Calculated properties

formula  system  functional  remark  result
Ga vacancy with added H near the interface of SiO$_{2}$ on the polar faces of GaN  3.3 Å into the GaN from interface 1, the Ga face, (0001), of GaN against SiO2  HSE06  one site in one model; this method missed its lab check  Fermi contact coupling of 14N at the atom carrying the most spin, charge state 0 15.8 MHz
O vacancy next to 2 substitutional N on 2 neighboring O sites, near the interface of amorphous HfO$_{2}$ on amorphous In$_{2}$O$_{3}$  0.6 Å into the amorphous In2O3 from interface 1  HSE06  one site in one model; this method missed its lab check  Fermi contact coupling of 14N at the atom carrying the most spin, charge state +5 42.2 MHz